Calculated properties

- zinc-blende GaSb (F-43m), Co on Ga's site: DD-RSH-CAM (remark: this charge state isn't settled) distance from the Co atom to its nearest neighbour, Sb (charge -1) 2.63 Å, displacement of the Co atom from the lattice site (charge -1) 0.06 Å